[GGA-PBEsol] perovskite CaTiO3 with 1 Bi for Ca and 1 Li for Ca in 8 formula units, lowest arrangement found, stress-free, space group Pm, pseudocubic axes a ≤ b ≤ c, single domain at 0 K and fixed strain (remark: the same calculation in r2SCAN+rVV10 missed its lab check; the perovskite cell's tilts and polarity may come from its cation order; the cell is polar, so this may be a frozen ferroelectric's response; r2SCAN+rVV10 overestimates undoped CaTiO3's permittivity): relative permittivity ε_r in the a direction from the D–E chord between ±1 MV/cm = 151, field-induced polarization along a at 1 MV/cm = 13.32 μC/cm2, energy storage density (ESD) for a field of 1 MV/cm parallel to a = 5.98 J/cm³
[HSE06 hybrid DFT] β-Ga2O3 (C2/m), (S(O)–Vac(Ga)) defect complex, mean bond lengths 1.84 Å to the 4 O neighbours of the Ga site and 1.87 Å to the 3 Ga neighbours of the O site, net magnetization 0 μB at charge +1 and 1 μB at charge 0 (remark: one charge is never the lowest (negative U); the same atoms are lower as another defect; it has rearranged away from the named sites; the host also self-traps holes; from an extrapolated curve; such barriers missed their lab check, and real ones can be far lower): Marcus activation energy for hole capture by the defect in charge state 0 = 0.12 eV
[harmonic transition-state theory on r²SCAN+rVV10//rev-vdW-DF2] reaction Rh(C2H4)2(Cp)* → Rh(cyclo[CCHCHCHCH])(C2H4)2* + H* on Rh(111) precovered with 7.6 CO per nm², A = 1.57 nm² (remark: the same calculation in rev-vdW-DF2 missed its lab check on clean surfaces' barriers; the slab's lower magnetic state isn't used; may be too fast, as any rise to the separated fragments isn't counted): log10 k_f(200 °C) in s⁻¹ = 3.9, log10 k_f(300 °C) in s⁻¹ = 5.5, log10 k_f(400 °C) in s⁻¹ = 6.7
[RPBE//rev-vdW-DF2] the reaction Al(CH3)F* → Al(CH3)* + F* on Al/Rh-terminated RhAl(110) precovered with 6.9 Al(CH3) per nm², 1.01 nm² cell (remark: the layer rearranges into a higher form than its reference, and a lower one may exist; an adsorbed state may be short-lived; the saddle has no imaginary mode on a rigid slab; the surface itself rearranges): transition-state energy relative to the adsorbed reactant = 1.31 eV
[optB88-vdW//rev-vdW-DF2] CH3CH(CH3)OH* → CH3CH(CH3)O* + H* on Ir(111) with 2.5 nm⁻² of preadsorbed N,N'-dimethylacetamidinate, 1.61 nm² cell, Me-amd: N,N'-dimethylacetamidinate (remark: the same calculation in rev-vdW-DF2 missed its lab check on clean surfaces' barriers; it binds differently on the clean surface; the clean surface's cell may differ in width): transition-state destabilization relative to the clean surface, both energies referenced to the gas (positive = less stable) = -0.03 eV
[r²SCAN+rVV10//rev-vdW-DF2] an adlayer of atomic Cl on Al/Cu-terminated η2-CuAl(001) (axes b < c < a), 1.23 nm² cell (remark: not checked against measurements; the surface itself rearranges): E_f per adsorbate at 8.1 nm⁻² (average, referenced to Cl2(g)) = -2.41 eV, E_f per adsorbate at 9.7 nm⁻² (average, referenced to Cl2(g)) = -2.27 eV
[LAK on r²SCAN geometries] amorphous In-Zn oxide (In:Zn = 1:1), O atom (bonded to 2 In and 1 Zn; 3.62 Å from the defect) at an O vacancy holding one H (charge -1; as H on metal; the missing O was bonded to 3 In; nearest metals In at 2.1 Å, In at 2.2 Å, In at 2.3 Å, Zn at 3.1 Å and Zn at 3.2 Å) (remark: such values missed their lab check; a learned potential made the glass; it may ionize in a larger cell; metals trap two of the electrons, and in HSE06 such forms are almost never as stable as charge +1): nuclear quadrupole coupling constant C_Q of ¹⁷O = 3.35 MHz
[rev-vdW-DF2//r²SCAN+rVV10] bare Ge(100), with buckled dimers (p(2×2)), reaction AlCl3 → AlCl2* + Cl* (dissociative adsorption), 1.28 nm² cell (remark: not checked against measurements): binding energy before reaction (negative if bound) = -1.52 eV, energy of reaction, from isolated reactants to product = -1.05 eV, reaction energy at the most stable site found, from separated reactants to product = -1.09 eV
[PBEsol on r²SCAN geometries] initially clean Si(100)-p(2×2) buckled-dimer surface with Cl at a coverage of 10.2 × 10¹⁴ cm⁻², one impact of a neutral 25 eV Kr atom, normal incidence, impact parameter 1.55 Å to Cl (0.7 Å below the top) and 1.81 Å to another Cl (1.9 Å below the top), slab at 0 K (remark: not checked against measurements; one trajectory, not a mean): permanent energy change of the relaxed substrate and any sputtered or scattered species at rest, referenced to the unbombarded substrate and free projectile = 2.84 eV
[HSE06 hybrid DFT] ordered In0.25Al0.75P (P-43m), Na(Al), ordered phase of the alloy (remark: a charge may not be stable): maximum stable charge state = 4 e
[r2SCAN meta-GGA] Sn segregating to the (21-31) twin boundary of hexagonal close-packed Ru, substitutional at the most compressed Ru site, one solute per 0.93 nm² (remark: this method missed its lab check): segregation energy relative to a substitutional site in bulk Ru (negative = favorable segregation) = 0.10 eV
[PBE0-D3(BJ)/SMD//B3LYP-D4] aqueous cleavage of the Si-O bond of Si-OH at a corner of the cage Si4O6, whose other corners bear H (a cluster model of SiO2) by HF2⁻, with 3 extra explicit water molecules and 1 M etchant, via an associative route (remark: this method missed its lab check): Δ‡G at 25 °C (greatest increase from the reactants or any preceding local minimum) = 37.6 kJ/mol, per-bond log10 TST rate (rate in s⁻¹) for 1 M etchant at T = 25 °C = 6.2
[PBE0-D3(BJ) on r²SCAN+rVV10 geometries] amorphous GeSe2, reaction Ge-Se + HCl → Ge-Cl + H-Se of one molecule with one Ge-Se bond, at one 2.38 Å bond picked as typical, with the attacked Ge bonded to 4 Se, and the leaving Se to 2 Ge at an angle of 80° to the bond (remark: not checked against measurements; a learned potential made the glass): energy of the unreacted molecule adjacent to the bond vs. the isolated molecule and guest-free glass = -0.46 eV
[PBEsol ΔSCF on r²SCAN+rVV10 geometries] clean Ta(110) surface, surface Ta atom (bonded to 10 Ta, and to Cl of the adsorbate; level with the adsorbate-free surface's top heavy atom; one of 3 alike) beside intact adsorbed SiMe3Cl, areal coverage of 0.81 per square nanometer (remark: its lab check passed, but had no case like this; at best metastable, as a reacted form is lower): Ta 4f7/2 core-level binding energy relative to E_F (calibrated against one experimental peak) = 22.02 eV, Ta 4f7/2 CLS relative to the substrate component = 0.45 eV
[transition-state theory on r²SCAN+rVV10] non-crystalline SiO2 of normal mass density from a bond-switching simulation, reaction Si-O + HCl → Si-Cl + H-O of one molecule with one Si-O bond, scissile bond of 1.63 Å chosen to give a low-energy product, attacked Si center 4-fold coordinated by O, departing O 2-fold by Si with a bond angle of 130° (remark: not checked against measurements; the glass is a bond-switching model; may be several orders of magnitude too high; rough, as the saddle's unstable mode wasn't resolved; no tunnelling or back reaction): common logarithm of the rate constant in s⁻¹ at T = 25 °C, given a molecule neighboring the bond = -6.6, log₁₀ k_eff (effective rate per bond in s⁻¹, equilibrium with 1 bar gas, 25 °C) = -8.7
[PBEsol + non-self-consistent spin-orbit coupling on rescaled r²SCAN geometries] Mo3Si (Pm-3n), freestanding 0.18-nm-thick (100)-oriented thin film, 1-layer slab, Mo/Si termination on both surfaces, 300 K, transport along the higher-conductance in-plane ⟨100⟩ direction (remark: not checked against measurements; partly reconstructed from the ideal cut; functionals differ widely on its moments; very sensitive to the Fermi level): Sharvin conductance per width G_Sh/W at a Fermi-level offset of -0.2 eV = 3.37 G₀/nm, Sharvin conductance per width G_Sh/W at a Fermi-level offset of -0.1 eV = 1.98 G₀/nm, Sharvin conductance per width G_Sh/W at a Fermi-level offset of +0.1 eV = 1.85 G₀/nm, Sharvin conductance per width G_Sh/W at a Fermi-level offset of +0.2 eV = 3.55 G₀/nm
[r2SCAN meta-GGA] SrF2 (Fm-3m), C1 fluorite lattice, fully relaxed shear along [110] on the (001) plane (remark: past the first instability in r2SCAN): elastic strain energy per atom at a shear strain of 24.5% = 89.7 meV/atom, elastic strain energy per atom at a shear strain of 28% = 112.1 meV/atom, elastic strain energy per atom at a shear strain of 31.5% = 134.0 meV/atom
[HSE06 at r²SCAN's lattice] cubic GaAs, (Be(Ga)–Vac(As)) defect complex, charge 0, Cs symmetry, local vibrational mode: the 3rd highest of 3: vibrational wavenumber in the harmonic approximation using a cell with 64 sites and a single k point = 311 cm^-1
[GGA-PBEsol] polar Pca2₁ phase of ZrO2 with 3.12 cat.% La and 3.12 cat.% V, no applied stress, one SQS realization with cell contents Zr30LaVO64: direction-averaged clamped-strain static permittivity = 30.3, static dielectric tensor component ε_11 at fixed strain, with 1 along the long axis a = 25.3, b-axis static k value at fixed strain = 33.1, static dielectric constant along the polar c axis at fixed strain = 32.5
[r²SCAN-D4//ωB97X-D3(BJ)] pre-reaction complex of the gas-phase protolysis Sn(OH)Cl3 + H2O → Sn(OH)2Cl2 + HCl, spin-zero state (remark: not checked against measurements): 298 K enthalpy referenced to the isolated reactants = -46.4 kJ/mol
[HSE06 hybrid DFT] rhombohedral perovskite AlLaO3, vanadium at the Al position, most stable geometry for each charge state (remark: rough, as the host's stress is far from linear; not checked against measurements): relaxation volume at charge +1, Fermi level at the top of the valence band = 3.3 Å3, V_rel (q = +1, E_F = CBM) = 1.8 Å3
[HSE06 on r²SCAN geometries] amorphous Ga-Zn mixed oxide with a molar Ga-to-Zn ratio of 1:2, O atom (bonded to 2 Ga and 1 Zn; 3.64 Å from the defect) at an O vacancy (charge 0; the missing O was bonded to 4 Zn; nearest metals Zn at 1.4 Å, Zn at 1.4 Å, Zn at 1.7 Å, Zn at 3.1 Å and Zn at 3.4 Å) (remark: such values missed their lab check; a learned potential made the glass; the sign means little, as η is near 1): nuclear quadrupole coupling constant C_Q of ¹⁷O = -4.63 MHz
[r2SCAN meta-GGA] zinc blende InP, As(In), spin magnetic moments of 1 and 0 μB in charge states +1 and 0, respectively (remark: this method missed its lab check): (+1/0) thermodynamic transition level above the valence band edge = 0.64 eV, (+1/0) thermodynamic transition level below the conduction band edge = 0.39 eV
[ωB97M-V//ωB97X-D3(BJ)] gas-phase dissociation Pt(C2Me2)(CO)2⁺ → Pt(CO)2 + MeC≡CMe⁺, C2Me2: 2-butyne (remark: not checked against measurements): 0 K dissociation energy = 2.47 eV
[r2SCAN meta-GGA] ZrB2 (P6/mmm), vacancy-mediated migration of Au, substitutional on the Zr site, paired with a Zr vacancy, chemical potentials limited by the elemental phases or spontaneous vacancy formation, competing compounds neglected (remark: this method missed its lab check; may not be converged with the cell's size; diffusion in real samples may be far faster): activation energy of diffusion with equilibrium vacancies, Zr-rich = 9.34 eV, activation energy of diffusion with equilibrium vacancies, B-rich = 6.14 eV
[r²SCAN-D4//ωB97X-D3(BJ)] gas-phase protolysis Ni(CH2CHCH2)Cp + HN(CH3)2 → Ni(N(CH3)2)Cp + CH3CHCH2 (remark: the same calculation in ωB97M-V missed its lab check on transition metals' reaction enthalpies): 298 K reaction enthalpy = 64.1 kJ/mol
[r²SCAN+rVV10] β-Si3N4(0001) with 6.0 OH and 6.0 NH per nm², band of the N-H stretch of hydrogen-bonded NH bonded to two Si (2 modes per cell) at the reacting site before the step O-H* + HfCl4 → O-HfCl3* + HCl, 1.5 nm² cell (remark: not checked against measurements): integrated IR absorption intensity per cell, polarised along the surface normal = 20 km/mol
[LAK ΔSCF on r²SCAN geometries] amorphous In-Ga mixed oxide with a molar In-to-Ga ratio of 1:1, Ga atom (with a share of the trapped electrons; neighbours O at 1.90, 1.92 and 1.92 Å; nearest metal Ga at 3.08 Å; 1.56 Å from the defect) at an O vacancy with one H 2.6 Å away (charge -1; as H on metal; the missing O was bonded to 2 In and 1 Ga; the metals nearest to the vacant site are Ga at 1.6 Å, In at 1.9 Å, In at 2.0 Å, Ga at 3.6 Å and In at 3.7 Å) (remark: not checked against measurements; a learned potential made the glass; metals trap two of the electrons, and in HSE06 such forms are almost never as stable as charge +1; without the cell's charged background, about 0.2 eV higher per unit of positive charge): Ga 2p binding energy relative to the average for gallium in the defect-free film = -0.72 eV
[HSE06 ΔSCF on r²SCAN geometries] HfSiO4 (I41/amd), Si on Hf's site next to a vacancy of O, charge 0, atom: O with 2 Si at 1.67 to 1.71 Å and 1 Hf at 2.19 Å, 1.7 Å from the defect (remark: such values missed their lab check): O 1s binding energy shift with respect to the pristine bulk = 1.50 eV
[DD-PBE0 on HSE06 geometries] alpha-GaN, (Be(Ga)–Zn(Ga)) defect complex, charge -1, spin 1/2, about C1 symmetry, nucleus: Ga with 4 N at 1.95 to 1.97 Å, 4.59 Å from the atom with the most spin: spin density integrated over the atom's Voronoi cell = 0.006 electrons
[r²SCAN+rVV10] monoclinic P21/c HfO2 (001) film sandwiched between short-circuited Pt(110) electrodes, 8 cation planes thick, clamped to the polar phase's lattice, twofold axis a along the polar phase's long axis, fcc Pt strained to fit the film, abrupt single-domain model, at the wider of its two interfaces (remark: not checked against measurements; the electrode is strained by up to 6.2%; an electrode reconstructed): interplanar distance from the film's interfacial cation layer to the nearest electrode plane = 2.65 Å, rumpling of the electrode's first atomic plane = 1.39 Å, Q_Bader/A of the electrode's nearer half = -0.50 e/nm², mean Bader charge on the outermost oxygen atoms of the film = -1.16 e, furthest extent of the film's oxygen beyond its last cation layer towards the electrode = 1.30 Å
[r²SCAN-D4/SMD//B3LYP-D4 with no outer waters] aqueous conversion of [VO(C4H4O6)(OH)(H2O)2] (distorted octahedral, singlet, ligand bound by 1 alcohol O and 1 carboxyl O, protonated at alcohol O and carboxyl O) to [VO(C4H5O6)(OH)2] (tetrahedral, singlet, ligand bound by 1 alcohol O, protonated at alcohol O and carboxyl O ×2), balanced by liquid water; ligand, in any protonation state: L-tartrate (remark: not checked against measurements): standard Gibbs free energy change at 25 °C = 6.6 kJ/mol